Q: What does DFT (r2SCAN) give for the Zr-Au-Al compound Zr₃Au₄Al₂ in C2/m?
A: The volume scaling exponent of the magnetic moment is 5.83 and the incompressibility K is 130 GPa.

Task: estimate the DFT (r2SCAN) result for the Ni-Pt compound NiPt₅ in P6̄2m.
Answer: volume scaling exponent of the magnetic moment 0.65 and incompressibility K 246 GPa

Task: estimate the r2SCAN+U result for Ruddlesden-Popper Sr₂CoO₄.
Answer: volume scaling exponent of the magnetic moment 0.18 and incompressibility K 118 GPa

Task: estimate the DFT (r2SCAN) result for the Ti-Co-Zn compound Ti₃Co₂Zn in P4/mmm.
Answer: volume scaling exponent of the magnetic moment 1.47 and incompressibility K 145 GPa

Q: What does DFT (r2SCAN) give for CuGaCr₄Se₈ (copper gallium chromium selenide) in F4̄3m?
A: The volume scaling exponent of the magnetic moment is 0.51 and the incompressibility K is 78.9 GPa.

Task: estimate the DFT (r2SCAN) result for EuNi2Ge2 in I4/mmm.
Answer: volume scaling exponent of the magnetic moment -0.03 and incompressibility K 94.8 GPa

Task: estimate the r2SCAN+U result for SrCoIrO6 in P312.
Answer: volume scaling exponent of the magnetic moment 0.67 and incompressibility K 98.4 GPa

Task: estimate the DFT (r2SCAN) result for the Sc-Zr compound Sc₅Zr₂ in C2/c.
Answer: volume scaling exponent of the magnetic moment 2.20 and incompressibility K 65.5 GPa

Q: What does DFT (r2SCAN) give for the Y-Cu compound Y₃Cu in Pnma?
A: The volume scaling exponent of the magnetic moment is 1.88 and the incompressibility K is 48.0 GPa.

Task: estimate the DFT (r2SCAN) result for the Ca-Ni-Zn compound Ca₄NiZn in C2/c.
Answer: volume scaling exponent of the magnetic moment 3.64 and incompressibility K 25.2 GPa

Task: estimate the DFT (r2SCAN) result for the Y-Mg-Co compound Y₂MgCo₂ in Cmmm.
Answer: volume scaling exponent of the magnetic moment 0.87 and incompressibility K 56.6 GPa

Task: estimate the DFT (r2SCAN) result for Ba3Zn4Si2 in C2/m.
Answer: volume scaling exponent of the magnetic moment 3.18 and incompressibility K 41.3 GPa

Task: estimate the DFT (r2SCAN) result for CaBiRh2O6 in R3.
Answer: volume scaling exponent of the magnetic moment 11.7 and incompressibility K 140 GPa

Task: estimate the DFT (r2SCAN) result for CeCuGe (cerium copper germanide) in P6₃/mmc.
Answer: volume scaling exponent of the magnetic moment 0.29 and incompressibility K 77.7 GPa

Task: estimate the DFT (r2SCAN) result for Mg₂Co₁₂P₇ (magnesium cobalt phosphide) in P6̄.
Answer: volume scaling exponent of the magnetic moment 3.44 and incompressibility K 202 GPa

Task: estimate the DFT (r2SCAN) result for SrCo₂Si₂ (strontium cobalt silicide) in Fddd.
Answer: volume scaling exponent of the magnetic moment 4.74 and incompressibility K 95.7 GPa

Task: estimate the DFT (r2SCAN) result for Sr₂NiPd₄Ge₃ (strontium nickel palladium germanide) in P4̄m2.
Answer: volume scaling exponent of the magnetic moment 4.44 and incompressibility K 94.1 GPa

Task: estimate the DFT (r2SCAN) result for MnZr₅N₆ (manganese zirconium nitride) in C2/m.
Answer: volume scaling exponent of the magnetic moment 0.24 and incompressibility K 245 GPa

Task: estimate the DFT (r2SCAN) result for the V-Mn-Ru compound V₄Mn₃Ru in Pmmm.
Answer: volume scaling exponent of the magnetic moment 2.01 and incompressibility K 113 GPa

Task: estimate the DFT (r2SCAN) result for the Mg-Cr-Pd compound MgCr₃Pd₁₂ in P4/mmm.
Answer: volume scaling exponent of the magnetic moment 0.53 and incompressibility K 161 GPa

Task: estimate the r2SCAN+rVV10 result for TiV₂Te₆ (titanium vanadium telluride) in C2/m.
Answer: volume scaling exponent of the magnetic moment 0.49 and incompressibility K 33.0 GPa

Q: What does r2SCAN+rVV10 give for Nb3WS8 in R3m?
A: The volume scaling exponent of the magnetic moment is 0.71 and the incompressibility K is 39.2 GPa.

Task: estimate the DFT (r2SCAN) result for the Ce-Cu-Sn compound CeCu₂Sn₂ in P4/nmm.
Answer: volume scaling exponent of the magnetic moment 0.53 and incompressibility K 81.9 GPa

Task: estimate the DFT (r2SCAN) result for the Cr-Ni-Sn compound CrNi₆Sn in P4/mmm.
Answer: volume scaling exponent of the magnetic moment 1.90 and incompressibility K 191 GPa